DFT results

We ran PET-OMat-S+D3(BJ) (machine-learned potential) on monoclinic silver carbonate ((010) biaxial strain, ε∥ = +1.5%, ε⊥ = 0) and found that its lowest zone-center optical phonon frequency (negative if imaginary) is 15.65 cm^-1.
We ran PET-MAD-S 1.6 (machine-learned potential) on CsZnTlH4 (space group I4mm) and found that its lowest zone-center optical phonon frequency (negative if imaginary) is -481.0 cm^-1.
We ran PBEsol on magnesium lanthanum titanium oxide (MgLa2TiO6) (space group C2/m) (+2.4% [001] uniaxial strain) and found that its lowest zone-center optical phonon frequency (negative if imaginary) is 89.73 cm^-1, its mean high-frequency relative permittivity is 5.332 and its mean long-wavelength refractive index is 2.309.
We ran PBEsol on ruthenium dinitride (space group Pnnm) and found that its lowest zone-center optical phonon frequency (negative if imaginary) is 196.6 cm^-1.